Crystal, Symmetry, System, Functional, Remark, Result
La4O4STe, Cmmm, -, r2SCAN+D4, -, static dielectric constant 34.6
Sr2Fe2OSe2F2, I4/mmm, at 4 GPa, PBEsol, without LO-TO splitting, maximum zone-center phonon frequency (no LO-TO splitting) 482 cm⁻¹
Hg3ZnSTe3, R3m, -, Stillinger-Weber (force field), without LO-TO splitting, maximum zone-center phonon frequency (no LO-TO splitting) 323 cm⁻¹
Ag4OS5, C2, -, r2SCAN, -, volume per atom 19.5 Å^3/atom
Nb2CoRh5, I4/mmm, -, PBEsol, -, average DOS within approximately ±0.4 eV of the Fermi level 0.715 states/eV per atom; G_Hill 162.4 GPa; Hill-averaged Young's modulus 407.9 GPa; highest Gamma-point phonon wavenumber of the calculated cell 267.2 cm⁻¹; energy relative to the composition-weighted average of NbRh3 and NbCo3 in their Pm-3m forms 20.33 meV per atom; polycrystalline Poisson's ratio ν (Hill average) 0.256
AsBe2P3Si2, C2, -, HSE06, -, computed energy band gap 1.65 eV
BrClI2K2Mg, Immm, -, r2SCAN+D4, -, lowest optical phonon frequency at Γ (imaginary shown as negative) 40.91 cm⁻¹; direction-averaged optical dielectric constant 3.013; long-wavelength index of refraction (isotropic average) 1.736
Cd3PbSTe3, P3m1, -, r2SCAN, without LO-TO splitting, maximum zone-center phonon frequency (no LO-TO splitting) 250 cm⁻¹